Compound & Case & Theory & Remark & Result \\
\hline
Ni in place of one Ti atom 0.6 Å below the Si/Ti-terminated C54-TiSi2(131) surface & axes a < b < c & BEEF-vdW on rescaled rev-vdW-DF2 geometries & the same calculation in rev-vdW-DF2 missed its lab check on pure metals & substitutional incorporation energy of Ni from its ferromagnetic elemental solid, with the displaced Ti placed in solid Ti 0.82 eV; impurity segregation energy, E(this site) − E(same site type 4.6 Å deep) -0.87 eV \\
Sc substituting for one Si atom at a depth of 0.4 Å in Si-terminated NbSi2(10-12) & - & r2SCAN+rVV10 on rescaled rev-vdW-DF2 geometries & the same calculation in rev-vdW-DF2 missed its lab check on pure metals & energy to replace one silicon atom with scandium using the elemental solids as reservoirs 0.12 eV; impurity segregation energy, E(this site) − E(same site type 4.1 Å deep) -1.19 eV \\
Ga_Si in TiSi(210) (Si/Ti-terminated, site depth 5.0 Å) & cell axes ordered b < c < a & BEEF-vdW on rescaled rev-vdW-DF2 geometries & the same calculation in rev-vdW-DF2 missed its lab check on pure metals & formation energy of substitutional Ga at the Si site relative to GaH3(g) − 3/2 H2(g) and Si(s) -0.65 eV \\
H on one top-plane Si site of the Si-terminated MnP-type RhSi(011) surface & axes b < a < c, H sits at the side of the vacancy, whose formation is included & RPBE on rescaled rev-vdW-DF2 geometries & the same calculation in rev-vdW-DF2 missed its lab check on pure metals & substitutional energy of H in place of Si (H from ½ H2 gas, Si to bulk Si) 1.60 eV; impurity segregation energy, E(this site) − E(same site type 4.2 Å deep) -0.96 eV \\
substitutional Sc at the Zr site 4.6 Å below the Si-terminated ZrSi2(021) surface & axis convention c < a < b & BEEF-vdW on rescaled rev-vdW-DF2 geometries & the same calculation in rev-vdW-DF2 missed its lab check on pure metals & energy to replace one zirconium atom with scandium using the elemental solids as reservoirs 0.39 eV \\
Ru in place of one Mo atom 4.6 Å below the Mo/Si-terminated tetragonal MoSi2(110) surface & - & rev-vdW-DF2 & this method missed its lab check on pure metals & energy to replace one molybdenum atom with ruthenium using the elemental solids as reservoirs 0.37 eV \\
Pd-doped stepped Ru(10-15) (one dopant atom on the Ru site 2.3 Å below the surface) & - & rev-vdW-DF2 & this method missed its lab check on pure metals & energy to replace one ruthenium atom with palladium using the elemental solids as reservoirs 0.68 eV; impurity segregation energy, E(this site) − E(same site type 3.9 Å deep) 0.20 eV \\
substitutional Zr at the Ir site 0.8 Å below the Si-terminated IrSi(011) surface & axes chosen so that b < a < c & BEEF-vdW on rescaled rev-vdW-DF2 geometries & the same calculation in rev-vdW-DF2 missed its lab check on pure metals & energy to replace one iridium atom with zirconium using the elemental solids as reservoirs 0.27 eV \\
Ta-site V in amorphous Ir45Ta55 & sample mean, one value per site & DFT (r2SCAN) & not checked against measurements; a learned potential made the glass; only 2 sites gave a value & E_sub with μ_V and μ_Ta set to the bulk elements -0.28 eV \\
Cu substituting for one Al atom at a depth of 2.9 Å in Al-terminated NiAl(100) & - & r2SCAN+rVV10 on rescaled rev-vdW-DF2 geometries & the same calculation in rev-vdW-DF2 missed its lab check on pure metals; the clean slab may be magnetic & energy to replace one aluminum atom with copper using the elemental solids as reservoirs 1.00 eV \\
substitutional Nb atom in the top layer of Rh(110) & - & BEEF-vdW on rescaled rev-vdW-DF2 geometries & the same calculation in rev-vdW-DF2 missed its lab check on pure metals & energy to replace one rhodium atom with niobium using the elemental solids as reservoirs -1.49 eV; impurity segregation energy, E(this site) − E(same site type 5.2 Å deep) 0.41 eV \\
Rh_Al in Al3Sc(111) (Al/Sc-terminated, site depth 4.9 Å) & - & RPBE on rescaled rev-vdW-DF2 geometries & the same calculation in rev-vdW-DF2 missed its lab check on pure metals & energy to replace one aluminum atom with rhodium using the elemental solids as reservoirs -0.95 eV \\